First-principles data

AlV5Ti2 (P4/mmm, #123) was studied in PBEsol+DMFT at 600 K with a fixed double counting, paramagnetic, where its paramagnetic DMFT band gap equals 0.0 eV, its effective mass enhancement from dynamical mean-field theory equals 1.53, its DMFT Sommerfeld coefficient Cel/T per formula unit equals 57.1 mJ/(mol K²), its largest equal-time local moment along one axis in DMFT equals 2.08 μ_B and its largest PM-state long-lived site magnetic moment along one axis calculated with DMFT equals 0.72 μ_B.
Au3LaC3 (P-3m1, #164) was studied in DFT-r2SCAN, where its volume per atom equals 17.5 Å3/atom.